formula  symmetry  case  functional  remark  result
ZrReS4  C2/m  sheet, 1 layer  r2SCAN+rVV10  -  mean nearest-neighbour distance 2.423 Å; thickness t measured between outermost atomic centres 3.250 Å; unit-cell parameter a 6.748 Å; b lattice parameter 11.88 Å
Al<sub>2</sub>BN<sub>3</sub>  Amm2  -  rVV10  doubtful: the cell and its end members may not have kept one structure  enthalpy of mixing ΔH<sub>mix</sub> from the P-6m2 end members BN and AlN 109.6 meV/atom
PuCu<sub>2</sub>Si<sub>2</sub>  I4/mmm  -  PBEsol+SOC  not the ground state  density of electronic states g(E) within roughly 0.2 eV on either side of the Fermi level 1.478 states/eV per atom; highest spin moment of any atom 4.488 μB; largest magnitude of the atomic orbital moment μ<sub>L</sub> 2.736 μB
Ir8In  I4/mmm  (110) surface, 11.6 Å film  HSE  -  density of electronic states g(E) within roughly 0.2 eV on either side of the Fermi level 0.863 states/eV per atom
In<sub>5</sub>As<sub>3</sub>Sb<sub>2</sub>  C2/m  (100) surface, 9.3 Å film  HSE  -  E<sub>vac</sub> − E<sub>F</sub> 4.58 eV
Co<sub>3</sub>Al<sub>2</sub>B<sub>2</sub>  Cmmm  (100) surface, 4.4 Å film  r²SCAN  -  magnetization M 0.55 μB/atom
SrScPd<sub>2</sub>Al  I-4m2  (100) surface, 4.3 Å film  HSE  -  density of electronic states g(E) within roughly 0.2 eV on either side of the Fermi level 0.727 states/eV per atom
CsNa<sub>2</sub>H<sub>2</sub>F  Immm  (010) surface, 9.2 Å film  GGA-PBEsol  -  calculated minimum direct energy gap 3.084 eV
Hf<sub>3</sub>TiC<sub>2</sub>N<sub>2</sub>  P4/mmm  neutral vacancy on the Ti sublattice, 32-atom cell  r²SCAN  -  mean radial displacement of the defect's first coordination shell (positive outward) 0.168 Å; largest displacement of a host atom 0.171 Å
Zn2SnGeO6  R3  -  rigid-ion Morse (force field)  -  G<sub>H</sub> 108.9 GPa; Young's modulus E in the Hill approximation 278.4 GPa; highest Γ-point phonon frequency of the simulation cell 841.9 1/cm; enthalpy of mixing ΔH<sub>mix</sub> from the R3c end members ZnSnO<sub>3</sub> and ZnGeO<sub>3</sub> 5.335 meV/atom; ν (Hill average) 0.279; longitudinal sound velocity v<sub>l</sub> (polycrystalline) 7.227 km/s
CaNbB<sub>4</sub>  P6/mmm  -  r²SCAN  -  heat of formation -0.59 eV per atom
Fe4Al3  I4/mmm  (001) surface, 9.8 Å film  DFT-LDA  doubtful  degree of spin polarisation around E<sub>F</sub> -29.68 %
FeGe2  I4/mcm  Ni substituting for Ge, 1 in 16  r2SCAN+rVV10  -  density of electronic states g(E) within roughly 0.4 eV on either side of the Fermi level 0.449 states/eV per atom; degree of spin polarisation around E<sub>F</sub> -18.43 %; total spin magnetic moment of the cell 13.64 μB; highest spin moment of any atom 2.006 μB
LaPdNiSb2  P4/nmm  (100) surface, 9.1 Å film  DFT-LDA  -  density of electronic states g(E) within roughly 0.2 eV on either side of the Fermi level 0.603 states/eV per atom
AuAg  Pmma  (100) surface, 11.9 Å film  HSE  -  calculated band-gap energy 0.00 eV
ZrRh3B  Pm-3m  -  AM05  -  calculated E<sub>LUMO</sub> − E<sub>HOMO</sub> 0.000 eV
Mg<sub>3</sub>La<sub>4</sub>Sc  P4/mmm  (110) surface, 8.2 Å film  r²SCAN  -  density of electronic states g(E) within roughly 0.2 eV on either side of the Fermi level 1.195 states/eV per atom
Mn<sub>2</sub>CoAl  F-43m  -  r²SCAN  -  calculated E<sub>LUMO</sub> − E<sub>HOMO</sub> 0.000 eV
Ta<sub>6</sub>VFe  I4/mmm  (100) surface, 6.7 Å film  GGA-PBEsol  -  surface formation energy 2.74 J m⁻²
CrTi3C3N  Cm  -  r²SCAN  -  density of electronic states g(E) within roughly 0.4 eV on either side of the Fermi level 0.218 states/eV per atom; highest spin moment of any atom 2.317 μB
Sr6S5Se  C2/m  Ba substituting for Sr (site 1 of 2), 1 in 24  GGA-PBEsol  -  substitutional energy 0.23 eV
ZrSeTe  -  neutral vacancy on the Se sublattice in a sheet, 36-atom cell  DFT-LDA  doubtful  E<sub>vac</sub> − E<sub>F</sub> 5.06 eV
Rb2PbZnF6  Fm-3m  Br substituting for F, 1 in 24  r2SCAN+D3(BJ)  doubtful: it includes the strain energy of another functional's geometry  substitutional energy 2.85 eV
Zr<sub>3</sub>Ti<sub>3</sub>Sn<sub>2</sub>Si  P-62m  Hf-on-Zr substitution, 1 in 9  GGA-PBEsol  -  substitutional energy 0.26 eV
SnMoSe<sub>3</sub>Te  Pm  free-standing 2D crystal, 1 layer  HSE12s  -  calculated band-gap energy 0.00 eV
CuAgNb<sub>2</sub>O<sub>6</sub>  P2<sub>1</sub>  -  r²SCAN  -  mass density 6.478 g/cc; mean nearest-neighbour distance 1.955 Å; unit-cell parameter a 5.612 Å; b lattice parameter 5.307 Å; length of lattice vector c 7.819 Å; lattice parameter β (conventional cell) 93.77 deg
TiPdCuIn  F-43m  -  MACE-MPA-0 (machine-learned potential)  -  heat of formation -0.35 eV per atom
Zn<sub>3</sub>Al<sub>2</sub>Sn<sub>3</sub>N<sub>8</sub>  Pm  -  r²SCAN  -  unit-cell parameter a 5.767 Å; b lattice parameter 3.336 Å; length of lattice vector c 10.76 Å
Cr5Al  Cmmm  -  r2SCAN+rVV10  doubtful  highest spin moment of any atom 2.741 μB
Al<sub>2</sub>V<sub>2</sub>O<sub>7</sub>  C2/c  (001) surface, 9.7 Å film  LDA+U  -  calculated band-gap energy 0.91 eV
Zn<sub>3</sub>Al<sub>3</sub>Ga<sub>2</sub>  R-3m  -  HISS  doubtful: it relaxed to a cell whose proportions differ from the given one's by over 8%  calculated band-gap energy 0.00 eV
VFeMo<sub>6</sub>B<sub>8</sub>  Cm  -  PET-OMat-S (machine-learned potential)  -  mean atomic volume 10.0 Å3/atom